With DFT (PBEsol), we obtain for AgAuCuVTe4 (P222) (remark: without LO-TO splitting) an ω_max(Γ) of 267 cm^-1. Calculations on SrAg2Se2 (I4/mmm, No. 139) with MS0 yield a ΔH_f of -0.85 eV/atom. With DFT (PBEsol), we obtain for PdCo8 (I4/mmm, No. 139) (+3% biaxial strain in the (001) plane) a net spin moment of 1.52 μ_B/atom. With DFT (r2SCAN), we obtain for Nb5Mo3 (P4/mmm, No. 123) (at 6 GPa) a unit-cell parameter a of 3.204 angstrom, a lattice constant c of 12.89 angstrom, a ρ of 9.445 g/cm3, an average nearest-neighbor distance of 2.750 angstrom, a shortest Mo nearest-neighbour distance of 2.740 angstrom and a distance from Mo to its farthest first-shell neighbor of 2.778 angstrom. Calculations on Ba2SrO3 (Cmcm) with r2SCAN+D3(BJ) yield a static k value of 18.8. With DFT (r2SCAN), we obtain for Cs2PbI2At2 (I4/mmm, No. 139) (at 1.5 GPa) a unit-cell parameter a of 6.129 angstrom, a ρ of 5.340 g/cm3, an average nearest-neighbor distance of 3.301 angstrom and a ⟨d_NN⟩ (I site, 2-fold coordination) of 3.064 angstrom. Calculations on ordered In0.4Ga0.6As0.8Sb0.2 (R3m, No. 160) (+2% biaxial strain in the (0001) plane, other dimensions held) with DFT (PBEsol) yield a min. optical phonon freq. at Γ (imag. as negative) of 29.92 cm^-1. Calculations on Hf2VS3Se3 (P3m1, No. 156) with rVV10 yield a min. optical phonon freq. at Γ (imag. as negative) of -167.8 cm^-1. With DFT (PBEsol), we obtain for AgCuF6 (P312, No. 149) (remark: without LO-TO splitting) an ω_max(Γ) of 501 cm^-1. Calculations on Rb4HCl3 (Cmmm) (at 4 GPa) with DFT (PBEsol) (remark: without LO-TO splitting) yield an ω_max(Γ) of 616 cm^-1. Calculations on zinc molybdate (P2/c, No. 13) (-1.5% biaxial strain in the (100) plane) with hybrid DFT (HSE06) yield a distance from Mo to its farthest first-shell neighbor of 1.866 angstrom and a lattice strain Δd/d_0 of the (100) planes of 1.296 %. With hybrid DFT (HSE06), we obtain for Li2InGaTe4 (I-4) an atomic volume of 31.6 Å^3/atom. With PET-OMat-S (machine-learned potential), we obtain for ordered Ge0.2Si0.8 (C2/m, No. 12) a ΔH_f of 0.01 eV/atom. Calculations on Li5NBr2 (Immm) with hybrid DFT (HSE06) yield a calculated band gap of 3.37 eV. Calculations on NaScO2 (I41/amd, No. 141) with HSE06+BSE yield a refractive index at λ = 589 nm from the Bethe–Salpeter equation of 2.115. Calculations on MgPb2Se3 (P-3m1, No. 164) (+1.2% biaxial strain in the (0001) plane) with DFT (LDA) yield a direction-averaged hole mass m_h (harmonic mean) of 0.146 m_e, a strain energy of 2.042 meV atom⁻¹ and a half-trace of the in-plane stress tensor (compression negative) of 1.081 GPa.